Simulation summary

Calculations on initially bare GaAs(110), after adsorbing 3.0 F per nm² (1.35 nm² cell) with r²SCAN+rVV10 (remark: a rebuilt layer, which a real surface needn't reach; from a provisional projection) yield a mean ICOHP in the unmodified structure for the back bonds to As that remain intact when surface Ga binds 2 added F and is lifted of -5.55 eV and a mean post-modification ICOHP of the unbroken back bonds to arsenic for a lifted surface gallium atom bonded to 2 of the added fluorine atoms of -5.05 eV.